r2SCAN predicts that La2Sc3 (R-3m) has a ΔHf of 0.1 eV/atom.